Simulation summary

[PBE0-D3(BJ)//ωB97X-D3(BJ)] the gas-phase dissociative ionization e⁻ + TaHF → TaH⁺ + F + 2 e⁻ (remark: not checked against measurements; a ground state's spin is unsure): thermochemical threshold energy at 0 K = 13.57 eV
[B2GP-PLYP-D3(BJ)//ωB97X-D3(BJ)] dissociative attachment process e + InH3(AsH3) → H⁻ + InH2(AsH3) in the gas phase (remark: not checked against measurements): thermochemical threshold energy at 0 K = 2.51 eV
[CCSD(T)//ωB97X-D3(BJ)] reaction NbO(OH)(g) + e⁻ → Nb(OH)⁺(g) + O(g) + 2e⁻ (remark: not checked against measurements; some of this molecule's thresholds have a large triples correction): thermochemical threshold energy at 0 K = 14.11 eV
[B2GP-PLYP-D3(BJ)//ωB97X-D3(BJ)] electron-induced heterolysis ZnF(OH) → ZnF⁺ + OH⁻ in the gas phase (remark: not checked against measurements): thermochemical threshold energy at 0 K = 11.80 eV